Calculated properties

Calculations on ordered Na0.5Li0.5Cl in P4/mmm (biaxially strained by -4.5% in the (001) plane) with DFT (PBE) yield a lattice parameter a of 3.689 Å, a lattice constant c of 5.623 Å, a calculated density of 2.188 g/cc, an average distance from each atom to its closest neighbor of 2.609 Å, a d_min(Li–first shell) of 2.609 Å and a maximum distance from Li to its first-shell neighbors of 2.811 Å.
With MACE-MPA-0 (machine-learned potential), we obtain for Nb2Si3C5 in R3m a ΔEf of -0.08 eV atom⁻¹.
Calculations on an atomically thin sheet of BiSbSeTe2 with hybrid DFT (HSE06) yield a theoretical smallest direct gap of 1.702 eV.
Calculations on 4H-SiC in P6_3mc (-1% strain applied along the [0001] axis) with MEAM (force field) yield a strain-induced change in total energy of 1.862 meV/atom and a longitudinal stress in uniaxial tension (+) or compression (−) of -5.809 GPa.